According to PBE, a sheet of TaNbTe4 has a density of electronic states g(E) within roughly 0.2 eV on either side of the Fermi level of 0.928 states/eV per atom.
According to vdW-DF-cx, trigonal ordered In<sub>0.25</sub>Ga<sub>0.75</sub>Te<sub>0.375</sub>Se<sub>0.625</sub> in P3m1 (under 1 GPa) has an effective mass of electrons of 0.06 m₀.